Relaxed structures from a DFT study of CH4 adsorbed on Si-terminated CoSi2(111) precovered with 5.4 CH3 per nm²

They can include metastable forms and reference structures, such as a clean host or a free molecule. Learned potentials proposed many of the starting structures, and made any amorphous part.

A slab (C7Co36H22Si72), relaxed in rev-vdW-DF2 with the first 54 atoms held:
137
Lattice="11.3475 0 0 -5.6737 9.8272 0 0 0 27.5" pbc="T T F"
Si 0 2.184 6
Si 3.783 2.184 6
Si 7.565 2.184 6
Si -1.891 5.46 6
Si 1.891 5.46 6
Si 5.674 5.46 6
Si -3.782 8.735 6
Si 0 8.735 6
Si 3.783 8.735 6
Co 1.891 1.092 6.772
Co 5.674 1.092 6.772
Co 9.456 1.092 6.772
Co 0 4.368 6.772
Co 3.783 4.368 6.772
Co 7.565 4.368 6.772
Co -1.891 7.643 6.772
Co 1.891 7.643 6.772
Co 5.674 7.643 6.772
Si 0 0 7.544
Si 3.783 0 7.544
Si 7.565 0 7.544
Si -1.891 3.276 7.544
Si 1.891 3.276 7.544
Si 5.674 3.276 7.544
Si -3.783 6.552 7.544
Si 0 6.552 7.544
Si 3.783 6.552 7.544
Si 1.891 1.092 9.088
Si 5.674 1.092 9.088
Si 9.456 1.092 9.088
Si 0 4.368 9.088
Si 3.783 4.368 9.088
Si 7.565 4.368 9.088
Si -1.891 7.643 9.088
Si 1.891 7.643 9.088
Si 5.674 7.643 9.088
Co 0 0 9.861
Co 3.783 0 9.861
Co 7.565 0 9.861
Co -1.891 3.276 9.861
Co 1.891 3.276 9.861
Co 5.674 3.276 9.861
Co -3.783 6.552 9.861
Co 0 6.552 9.861
Co 3.783 6.552 9.861
Si 0 2.184 10.633
Si 3.783 2.184 10.633
Si 7.565 2.184 10.633
Si -1.891 5.46 10.633
Si 1.891 5.46 10.633
Si 5.674 5.46 10.633
Si -3.782 8.735 10.633
Si 0 8.735 10.633
Si 3.783 8.735 10.633
Si 3.795 0.017 12.135
Si 7.58 0.017 12.135
Si 5.689 3.316 12.139
Si -3.758 6.565 12.148
Si 3.786 6.566 12.148
Si -5.661 9.808 12.131
Si -1.872 3.312 12.156
Si 1.903 3.314 12.157
Si 0.014 6.565 12.153
Co 0.014 2.193 12.901
Co 3.795 2.24 12.991
Co 7.58 2.239 12.99
Co 5.686 5.503 13.04
Co -3.761 8.764 13.02
Co 0.011 8.784 13.018
Co 3.786 8.766 13.021
Co -1.854 5.484 13.054
Co 1.879 5.486 13.054
Si 1.899 1.114 13.507
Si 5.684 1.131 13.503
Si 9.472 1.115 13.51
Si 3.796 4.399 13.569
Si 7.572 4.398 13.568
Si -1.88 7.667 13.558
Si 1.9 7.669 13.554
Si 5.683 7.673 13.555
Si 0.012 4.306 13.659
Si 3.818 1.42 15.243
Si 7.563 1.42 15.245
Si 0.015 1.516 15.19
Si -1.893 4.723 15.298
Si 1.921 4.721 15.297
Si 5.687 4.703 15.338
Si -3.773 8.003 15.329
Si 0.014 8.004 15.277
Si 3.802 8.004 15.329
Co 5.69 0.322 15.583
Co 1.892 0.366 15.622
Co 9.488 0.366 15.627
Co 5.689 6.877 15.641
Co 3.786 3.577 15.674
Co 7.589 3.579 15.672
Co -1.87 6.889 15.68
Co 1.899 6.887 15.67
Co 0.015 3.652 15.947
Si 1.921 2.508 16.512
Si 9.455 2.512 16.517
Si 0.016 5.865 16.53
Si 5.689 2.487 16.623
Si 3.801 5.801 16.643
Si 7.571 5.794 16.647
Si -1.875 9.09 16.622
Si 1.903 9.091 16.621
Si 5.69 9.092 16.618
C 5.678 2.537 18.521
C 7.629 5.743 18.542
C 3.704 5.807 18.539
C -1.887 9.15 18.52
C 1.924 9.151 18.517
C 5.725 9.202 18.512
H -0.199 0.402 18.821
H 3.359 0.273 18.874
H 7.296 0.321 18.869
H 5.046 1.731 18.92
H 6.697 2.429 18.922
H 5.264 3.493 18.87
H 6.896 5.021 18.927
H 2.969 5.054 18.865
H -2.716 5.427 18.87
H 3.371 6.79 18.898
H -2.49 8.325 18.924
H 1.234 8.401 18.932
H 2.933 8.949 18.901
H -4.621 8.962 18.895
H -0.865 9.05 18.913
H 4.678 5.582 18.997
H 7.404 6.728 18.975
H 5.005 8.507 18.968
H -0.017 4.773 19.691
H -0.49 6.499 19.743
C -0.031 5.679 20.311
H 0.996 5.952 20.583
H -0.617 5.495 21.22

A slab (C7Co36H22Si72), relaxed in rev-vdW-DF2 with the first 54 atoms held:
137
Lattice="11.3475 0 0 -5.6737 9.8272 0 0 0 27.5" pbc="T T F"
Si 0 2.184 6
Si 3.783 2.184 6
Si 7.565 2.184 6
Si -1.891 5.46 6
Si 1.891 5.46 6
Si 5.674 5.46 6
Si -3.782 8.735 6
Si 0 8.735 6
Si 3.783 8.735 6
Co 1.891 1.092 6.772
Co 5.674 1.092 6.772
Co 9.456 1.092 6.772
Co 0 4.368 6.772
Co 3.783 4.368 6.772
Co 7.565 4.368 6.772
Co -1.891 7.643 6.772
Co 1.891 7.643 6.772
Co 5.674 7.643 6.772
Si 0 0 7.544
Si 3.783 0 7.544
Si 7.565 0 7.544
Si -1.891 3.276 7.544
Si 1.891 3.276 7.544
Si 5.674 3.276 7.544
Si -3.783 6.552 7.544
Si 0 6.552 7.544
Si 3.783 6.552 7.544
Si 1.891 1.092 9.088
Si 5.674 1.092 9.088
Si 9.456 1.092 9.088
Si 0 4.368 9.088
Si 3.783 4.368 9.088
Si 7.565 4.368 9.088
Si -1.891 7.643 9.088
Si 1.891 7.643 9.088
Si 5.674 7.643 9.088
Co 0 0 9.861
Co 3.783 0 9.861
Co 7.565 0 9.861
Co -1.891 3.276 9.861
Co 1.891 3.276 9.861
Co 5.674 3.276 9.861
Co -3.783 6.552 9.861
Co 0 6.552 9.861
Co 3.783 6.552 9.861
Si 0 2.184 10.633
Si 3.783 2.184 10.633
Si 7.565 2.184 10.633
Si -1.891 5.46 10.633
Si 1.891 5.46 10.633
Si 5.674 5.46 10.633
Si -3.782 8.735 10.633
Si 0 8.735 10.633
Si 3.783 8.735 10.633
Si 0.013 0.003 12.135
Si 3.794 0.002 12.133
Si 7.576 0.01 12.132
Si -1.878 3.302 12.138
Si 1.905 3.3 12.146
Si 5.688 3.302 12.143
Si -3.771 6.567 12.14
Si 0.015 6.565 12.15
Si 3.797 6.573 12.137
Co 0.013 2.217 12.988
Co 3.795 2.21 12.99
Co 7.576 2.222 12.999
Co -1.879 5.485 13.033
Co 1.911 5.488 13.027
Co 5.679 5.497 13.029
Co -3.768 8.759 13.021
Co 0.012 8.764 13.015
Co 3.788 8.769 13.027
Si 1.893 1.1 13.52
Si 5.691 1.103 13.515
Si 9.468 1.112 13.51
Si 7.568 4.387 13.55
Si 5.682 7.667 13.548
Si 0.01 4.374 13.564
Si 3.802 4.374 13.56
Si -1.884 7.658 13.559
Si 1.902 7.661 13.553
Si 3.795 1.363 15.207
Si 7.61 1.371 15.245
Si 1.937 4.674 15.249
Si -0.014 1.393 15.25
Si -1.908 4.652 15.288
Si 5.684 4.682 15.283
Si -3.776 7.945 15.323
Si 3.795 7.934 15.32
Si 0.012 7.97 15.272
Co 1.898 0.301 15.626
Co 5.693 0.304 15.621
Co 9.474 0.271 15.586
Co 7.561 3.532 15.646
Co 5.681 6.832 15.619
Co 3.799 3.528 15.703
Co 0.027 3.568 15.696
Co -1.872 6.827 15.666
Co 1.895 6.83 15.658
Si 0.015 5.768 16.449
Si 1.904 2.463 16.459
Si 5.697 2.461 16.451
Si 9.465 2.451 16.618
Si 3.799 5.747 16.643
Si 7.565 5.743 16.635
Si -1.875 9.025 16.619
Si 1.913 9.028 16.625
Si 5.679 9.016 16.624
C 9.485 2.568 18.51
C 3.713 5.685 18.536
C 7.553 5.738 18.536
C -1.823 9.121 18.512
C 1.892 9.091 18.524
C 5.723 9.082 18.52
H 3.683 0.332 18.838
H -1.962 3.62 18.808
H 2.837 5.085 18.827
H 7.106 0.204 18.865
H 11.136 0.264 18.87
H -0.909 2.194 18.911
H 6.978 4.873 18.9
H 4.617 5.211 18.948
H -2.772 5.675 18.934
H 7.083 6.654 18.921
H 1.31 8.249 18.926
H -4.618 8.848 18.89
H -0.841 8.792 18.879
H 2.913 9.034 18.928
H 8.654 1.997 18.95
H 3.605 6.689 18.969
H 5.015 8.364 18.958
H -2.591 8.476 18.963
H -0.381 6.302 19.493
H 0.351 4.716 19.883
C 0.034 5.68 20.299
H 0.896 6.19 20.746
H -0.735 5.515 21.064

A slab (C7Co36H22Si72), relaxed in rev-vdW-DF2 with the first 54 atoms held:
137
Lattice="11.3475 0 0 -5.6737 9.8272 0 0 0 27.5" pbc="T T F"
Si 0 2.184 6
Si 3.783 2.184 6
Si 7.565 2.184 6
Si -1.891 5.46 6
Si 1.891 5.46 6
Si 5.674 5.46 6
Si -3.782 8.735 6
Si 0 8.735 6
Si 3.783 8.735 6
Co 1.891 1.092 6.772
Co 5.674 1.092 6.772
Co 9.456 1.092 6.772
Co 0 4.368 6.772
Co 3.783 4.368 6.772
Co 7.565 4.368 6.772
Co -1.891 7.643 6.772
Co 1.891 7.643 6.772
Co 5.674 7.643 6.772
Si 0 0 7.544
Si 3.783 0 7.544
Si 7.565 0 7.544
Si -1.891 3.276 7.544
Si 1.891 3.276 7.544
Si 5.674 3.276 7.544
Si -3.783 6.552 7.544
Si 0 6.552 7.544
Si 3.783 6.552 7.544
Si 1.891 1.092 9.088
Si 5.674 1.092 9.088
Si 9.456 1.092 9.088
Si 0 4.368 9.088
Si 3.783 4.368 9.088
Si 7.565 4.368 9.088
Si -1.891 7.643 9.088
Si 1.891 7.643 9.088
Si 5.674 7.643 9.088
Co 0 0 9.861
Co 3.783 0 9.861
Co 7.565 0 9.861
Co -1.891 3.276 9.861
Co 1.891 3.276 9.861
Co 5.674 3.276 9.861
Co -3.783 6.552 9.861
Co 0 6.552 9.861
Co 3.783 6.552 9.861
Si 0 2.184 10.633
Si 3.783 2.184 10.633
Si 7.565 2.184 10.633
Si -1.891 5.46 10.633
Si 1.891 5.46 10.633
Si 5.674 5.46 10.633
Si -3.782 8.735 10.633
Si 0 8.735 10.633
Si 3.783 8.735 10.633
Si 1.883 3.257 12.135
Si 3.783 6.524 12.147
Si 0.023 6.55 12.131
Si -1.898 9.806 12.134
Si 1.88 9.817 12.148
Si 5.647 9.794 12.139
Si 9.43 3.246 12.157
Si 5.67 3.257 12.153
Si 7.543 6.516 12.156
Co -1.892 5.441 12.903
Co -0.042 2.145 12.992
Co 3.747 2.149 13.018
Co 1.876 5.427 13.02
Co -3.822 8.694 12.989
Co -0.025 8.718 13.021
Co 3.752 8.703 13.04
Co 7.536 2.181 13.053
Co 5.671 5.416 13.054
Si 1.864 1.063 13.503
Si -0.014 4.35 13.51
Si -1.903 7.618 13.508
Si 5.657 1.071 13.558
Si 9.436 1.065 13.566
Si 3.767 4.346 13.555
Si 1.87 7.621 13.555
Si 5.651 7.623 13.57
Si 7.622 4.388 13.656
Si 0.682 2.537 15.243
Si -1.301 5.783 15.191
Si -3.123 9.12 15.245
Si 4.425 2.539 15.277
Si 8.22 2.527 15.296
Si 2.53 5.82 15.328
Si 6.313 5.831 15.297
Si 0.644 9.087 15.33
Si 4.445 9.103 15.337
Co 2.568 1.464 15.583
Co 0.632 4.731 15.627
Co -1.245 7.981 15.622
Co 2.563 8.016 15.64
Co 6.333 1.466 15.677
Co 10.145 1.486 15.668
Co 4.447 4.729 15.672
Co 6.369 8.018 15.676
Co 8.194 4.714 15.941
Si -1.212 3.633 16.511
Si 6.276 3.61 16.528
Si -3.117 6.936 16.515
Si 0.692 0.383 16.622
Si 4.427 0.36 16.622
Si 8.232 0.362 16.644
Si 2.54 3.632 16.621
Si 0.645 6.911 16.618
Si 4.439 6.922 16.645
C 0.656 0.344 18.521
C 4.391 0.313 18.52
C 8.251 0.433 18.539
C 2.484 3.609 18.517
C 4.482 6.83 18.541
C 0.538 6.873 18.512
H -0.222 6.137 18.819
H 1.671 0.194 18.917
H 5.409 0.196 18.919
H 9.246 0.166 18.921
H 3.975 1.249 18.919
H 0.245 1.28 18.925
H 8.016 1.456 18.872
H 1.78 2.841 18.869
H 3.482 3.393 18.928
H 2.148 4.579 18.907
H 3.8 6.046 18.898
H 5.502 6.572 18.866
H 0.241 7.857 18.902
H -1.895 9.297 18.874
H 5.707 9.335 18.868
H 1.502 6.599 18.963
H 4.186 7.784 19
H 1.844 9.565 18.972
H 5.995 2.891 19.738
H 7.263 4.154 19.679
C 6.49 3.691 20.305
H 5.748 4.447 20.591
H 6.949 3.266 21.206

A slab (C7Co36H22Si72), relaxed in rev-vdW-DF2 with the first 54 atoms held:
137
Lattice="11.3475 0 0 -5.6737 9.8272 0 0 0 27.5" pbc="T T F"
Si 0 2.184 6
Si 3.783 2.184 6
Si 7.565 2.184 6
Si -1.891 5.46 6
Si 1.891 5.46 6
Si 5.674 5.46 6
Si -3.782 8.735 6
Si 0 8.735 6
Si 3.783 8.735 6
Co 1.891 1.092 6.772
Co 5.674 1.092 6.772
Co 9.456 1.092 6.772
Co 0 4.368 6.772
Co 3.783 4.368 6.772
Co 7.565 4.368 6.772
Co -1.891 7.643 6.772
Co 1.891 7.643 6.772
Co 5.674 7.643 6.772
Si 0 0 7.544
Si 3.783 0 7.544
Si 7.565 0 7.544
Si -1.891 3.276 7.544
Si 1.891 3.276 7.544
Si 5.674 3.276 7.544
Si -3.783 6.552 7.544
Si 0 6.552 7.544
Si 3.783 6.552 7.544
Si 1.891 1.092 9.088
Si 5.674 1.092 9.088
Si 9.456 1.092 9.088
Si 0 4.368 9.088
Si 3.783 4.368 9.088
Si 7.565 4.368 9.088
Si -1.891 7.643 9.088
Si 1.891 7.643 9.088
Si 5.674 7.643 9.088
Co 0 0 9.861
Co 3.783 0 9.861
Co 7.565 0 9.861
Co -1.891 3.276 9.861
Co 1.891 3.276 9.861
Co 5.674 3.276 9.861
Co -3.783 6.552 9.861
Co 0 6.552 9.861
Co 3.783 6.552 9.861
Si 0 2.184 10.633
Si 3.783 2.184 10.633
Si 7.565 2.184 10.633
Si -1.891 5.46 10.633
Si 1.891 5.46 10.633
Si 5.674 5.46 10.633
Si -3.782 8.735 10.633
Si 0 8.735 10.633
Si 3.783 8.735 10.633
Si 9.437 3.247 12.149
Si 1.883 3.254 12.134
Si 5.67 3.259 12.135
Si 0.002 6.537 12.141
Si 3.785 6.535 12.14
Si 7.546 6.524 12.148
Si -1.899 9.808 12.133
Si 1.891 9.816 12.14
Si 5.659 9.802 12.14
Co -0.029 2.155 13.008
Co 3.752 2.153 13.007
Co 7.538 2.167 13.04
Co -1.908 5.435 12.977
Co 1.875 5.432 13.002
Co 5.657 5.427 13.042
Co -3.805 8.702 13.009
Co -0.017 8.714 13.001
Co 3.767 8.713 13.032
Si 1.876 1.072 13.519
Si 5.656 1.08 13.526
Si 0 4.345 13.529
Si 3.774 4.34 13.525
Si -1.897 7.635 13.53
Si 1.89 7.629 13.535
Si 9.443 1.071 13.568
Si 7.567 4.357 13.584
Si 5.661 7.629 13.567
Si -1.212 5.835 15.18
Si 0.716 2.548 15.258
Si 4.483 2.571 15.304
Si 8.238 2.564 15.298
Si 2.604 5.815 15.262
Si 6.351 5.838 15.296
Si 0.683 9.146 15.263
Si 4.465 9.117 15.335
Si -3.091 9.151 15.259
Co 2.614 1.495 15.591
Co 6.374 1.487 15.605
Co 4.494 4.752 15.605
Co 2.575 8.014 15.64
Co 10.165 1.502 15.668
Co 0.692 4.761 15.659
Co 8.277 4.768 15.74
Co -1.186 8.02 15.66
Co 6.398 8.039 15.666
Si 0.694 6.932 16.432
Si -1.192 3.655 16.47
Si -3.09 6.948 16.471
Si 0.72 0.403 16.624
Si 4.486 0.399 16.622
Si 8.255 0.392 16.631
Si 2.604 3.66 16.62
Si 4.485 6.931 16.63
Si 6.362 3.658 16.656
C 4.452 0.25 18.514
C 8.228 0.336 18.529
C 0.68 0.384 18.523
C 2.472 3.7 18.513
C 4.468 6.92 18.529
C 6.407 3.662 18.552
H 1.682 3.011 18.846
H 2.198 4.712 18.845
H -1.942 9.298 18.806
H 9.248 0.223 18.922
H 1.694 0.251 18.924
H 0.262 1.325 18.91
H 7.804 1.264 18.937
H 7.424 3.412 18.892
H 6.156 4.661 18.935
H 3.83 6.107 18.902
H 5.489 6.774 18.914
H 4.078 7.869 18.921
H 1.95 9.312 18.878
H 5.735 9.378 18.882
H -0.232 9.775 18.886
H 4.164 1.198 18.993
H 5.703 2.931 18.977
H 3.419 3.409 18.991
H -1.392 5.884 19.056
H 0.069 6.726 19.654
C -0.773 6.083 19.941
H -0.389 5.135 20.34
H -1.375 6.589 20.706

A slab (C7Co36H22Si72), relaxed in rev-vdW-DF2 with the first 54 atoms held:
137
Lattice="11.3475 0 0 -5.6737 9.8272 0 0 0 27.5" pbc="T T F"
Si 0 2.184 6
Si 3.783 2.184 6
Si 7.565 2.184 6
Si -1.891 5.46 6
Si 1.891 5.46 6
Si 5.674 5.46 6
Si -3.782 8.735 6
Si 0 8.735 6
Si 3.783 8.735 6
Co 1.891 1.092 6.772
Co 5.674 1.092 6.772
Co 9.456 1.092 6.772
Co 0 4.368 6.772
Co 3.783 4.368 6.772
Co 7.565 4.368 6.772
Co -1.891 7.643 6.772
Co 1.891 7.643 6.772
Co 5.674 7.643 6.772
Si 0 0 7.544
Si 3.783 0 7.544
Si 7.565 0 7.544
Si -1.891 3.276 7.544
Si 1.891 3.276 7.544
Si 5.674 3.276 7.544
Si -3.783 6.552 7.544
Si 0 6.552 7.544
Si 3.783 6.552 7.544
Si 1.891 1.092 9.088
Si 5.674 1.092 9.088
Si 9.456 1.092 9.088
Si 0 4.368 9.088
Si 3.783 4.368 9.088
Si 7.565 4.368 9.088
Si -1.891 7.643 9.088
Si 1.891 7.643 9.088
Si 5.674 7.643 9.088
Co 0 0 9.861
Co 3.783 0 9.861
Co 7.565 0 9.861
Co -1.891 3.276 9.861
Co 1.891 3.276 9.861
Co 5.674 3.276 9.861
Co -3.783 6.552 9.861
Co 0 6.552 9.861
Co 3.783 6.552 9.861
Si 0 2.184 10.633
Si 3.783 2.184 10.633
Si 7.565 2.184 10.633
Si -1.891 5.46 10.633
Si 1.891 5.46 10.633
Si 5.674 5.46 10.633
Si -3.782 8.735 10.633
Si 0 8.735 10.633
Si 3.783 8.735 10.633
Si 0.013 0.003 12.135
Si 3.794 0.002 12.133
Si 7.576 0.01 12.132
Si -1.878 3.301 12.138
Si 1.905 3.299 12.146
Si 5.688 3.301 12.143
Si -3.771 6.567 12.14
Si 0.015 6.565 12.149
Si 3.797 6.573 12.137
Co 0.013 2.217 12.989
Co 3.795 2.21 12.991
Co 7.576 2.222 13
Co -1.879 5.485 13.033
Co 1.911 5.488 13.026
Co 5.679 5.496 13.029
Co -3.769 8.759 13.021
Co 0.012 8.764 13.014
Co 3.789 8.769 13.027
Si 1.893 1.099 13.521
Si 5.691 1.103 13.516
Si 9.468 1.112 13.51
Si 5.682 7.666 13.548
Si 0.01 4.375 13.562
Si 3.802 4.374 13.56
Si 7.568 4.386 13.55
Si -1.884 7.658 13.557
Si 1.903 7.661 13.552
Si 3.795 1.361 15.208
Si 7.61 1.37 15.246
Si 1.938 4.674 15.247
Si -0.014 1.391 15.251
Si -1.908 4.651 15.286
Si 5.685 4.681 15.283
Si -3.776 7.944 15.323
Si 3.795 7.934 15.32
Si 0.012 7.969 15.271
Co 1.898 0.3 15.628
Co 5.693 0.303 15.621
Co 9.474 0.271 15.586
Co 7.562 3.531 15.647
Co 5.681 6.83 15.62
Co 3.8 3.527 15.702
Co 0.029 3.568 15.692
Co -1.872 6.826 15.662
Co 1.895 6.83 15.657
Si 0.014 5.767 16.446
Si 1.904 2.462 16.458
Si 5.697 2.46 16.452
Si 9.467 2.451 16.618
Si 3.798 5.745 16.643
Si 7.566 5.743 16.635
Si -1.875 9.023 16.619
Si 1.913 9.027 16.626
Si 5.678 9.015 16.626
C 9.502 2.576 18.509
C 3.706 5.679 18.536
C 7.563 5.745 18.537
C -1.819 9.107 18.511
C 1.893 9.092 18.525
C 5.714 9.078 18.522
H 3.719 0.322 18.844
H -1.948 3.63 18.802
H 2.83 5.076 18.822
H 7.118 0.21 18.864
H 11.083 0.246 18.875
H -0.886 2.21 18.902
H 6.993 4.88 18.908
H -2.759 5.689 18.928
H 7.092 6.662 18.919
H 1.302 8.257 18.929
H -0.848 8.743 18.875
H -4.62 8.884 18.896
H 2.913 9.024 18.928
H 8.678 2.003 18.961
H 4.609 5.207 18.95
H 3.592 6.683 18.971
H 5.035 8.329 18.954
H -2.606 8.483 18.959
H 0.035 5.949 19.32
C 0.002 5.869 20.416
H -0.18 4.824 20.695
H 0.961 6.2 20.832
H -0.807 6.501 20.803

A slab (C6Co36H18Si72), relaxed in rev-vdW-DF2 with the first 54 atoms held:
132
Lattice="11.3475 0 0 -5.6737 9.8272 0 0 0 27.5" pbc="T T F"
Si 0 2.184 6
Si 3.783 2.184 6
Si 7.565 2.184 6
Si -1.891 5.46 6
Si 1.891 5.46 6
Si 5.674 5.46 6
Si -3.782 8.735 6
Si 0 8.735 6
Si 3.783 8.735 6
Co 1.891 1.092 6.772
Co 5.674 1.092 6.772
Co 9.456 1.092 6.772
Co 0 4.368 6.772
Co 3.783 4.368 6.772
Co 7.565 4.368 6.772
Co -1.891 7.643 6.772
Co 1.891 7.643 6.772
Co 5.674 7.643 6.772
Si 0 0 7.544
Si 3.783 0 7.544
Si 7.565 0 7.544
Si -1.891 3.276 7.544
Si 1.891 3.276 7.544
Si 5.674 3.276 7.544
Si -3.783 6.552 7.544
Si 0 6.552 7.544
Si 3.783 6.552 7.544
Si 1.891 1.092 9.088
Si 5.674 1.092 9.088
Si 9.456 1.092 9.088
Si 0 4.368 9.088
Si 3.783 4.368 9.088
Si 7.565 4.368 9.088
Si -1.891 7.643 9.088
Si 1.891 7.643 9.088
Si 5.674 7.643 9.088
Co 0 0 9.861
Co 3.783 0 9.861
Co 7.565 0 9.861
Co -1.891 3.276 9.861
Co 1.891 3.276 9.861
Co 5.674 3.276 9.861
Co -3.783 6.552 9.861
Co 0 6.552 9.861
Co 3.783 6.552 9.861
Si 0 2.184 10.633
Si 3.783 2.184 10.633
Si 7.565 2.184 10.633
Si -1.891 5.46 10.633
Si 1.891 5.46 10.633
Si 5.674 5.46 10.633
Si -3.782 8.735 10.633
Si 0 8.735 10.633
Si 3.783 8.735 10.633
Si 0.013 0.003 12.135
Si 3.795 0.002 12.133
Si 7.576 0.01 12.132
Si -1.878 3.301 12.138
Si 1.905 3.299 12.146
Si 5.688 3.302 12.143
Si -3.77 6.567 12.14
Si 0.015 6.565 12.15
Si 3.797 6.573 12.138
Co 0.013 2.217 12.988
Co 3.795 2.21 12.991
Co 7.577 2.222 12.999
Co -1.879 5.485 13.033
Co 1.911 5.487 13.026
Co 5.68 5.496 13.029
Co -3.768 8.759 13.021
Co 0.012 8.763 13.015
Co 3.789 8.768 13.027
Si 1.893 1.099 13.52
Si 5.691 1.103 13.515
Si 9.468 1.112 13.51
Si 7.569 4.386 13.55
Si 5.682 7.666 13.548
Si 0.011 4.374 13.565
Si 3.802 4.374 13.559
Si -1.884 7.658 13.558
Si 1.903 7.661 13.554
Si 3.795 1.361 15.207
Si 7.61 1.371 15.245
Si 1.937 4.675 15.248
Si -0.014 1.393 15.251
Si -1.906 4.652 15.288
Si 5.685 4.681 15.282
Si -3.776 7.945 15.323
Si 3.796 7.934 15.32
Si 0.012 7.968 15.273
Co 1.898 0.3 15.627
Co 5.694 0.303 15.62
Co 9.474 0.272 15.586
Co 7.562 3.532 15.647
Co 5.681 6.83 15.619
Co 3.8 3.527 15.701
Co 0.029 3.569 15.696
Co -1.871 6.827 15.664
Co 1.895 6.831 15.659
Si 1.905 2.463 16.457
Si 5.697 2.46 16.45
Si 0.015 5.768 16.463
Si 9.466 2.451 16.618
Si 3.8 5.745 16.642
Si 7.565 5.742 16.634
Si -1.875 9.026 16.618
Si 1.913 9.029 16.625
Si 5.679 9.016 16.624
C 9.503 2.573 18.509
C 3.706 5.673 18.534
C 7.563 5.743 18.536
C -1.817 9.102 18.51
C 1.893 9.087 18.525
C 5.717 9.075 18.52
H 3.743 0.317 18.849
H -1.934 3.628 18.803
H 2.82 5.083 18.815
H 7.111 0.201 18.868
H 11.108 0.249 18.876
H -0.888 2.197 18.9
H 7.007 4.869 18.908
H 4.601 5.183 18.947
H -2.757 5.702 18.925
H 7.079 6.652 18.92
H 1.306 8.246 18.924
H -0.854 8.716 18.87
H -4.621 8.859 18.893
H 2.912 9.024 18.929
H 8.675 2.008 18.962
H 3.609 6.676 18.975
H 5.022 8.34 18.951
H -2.616 8.493 18.954
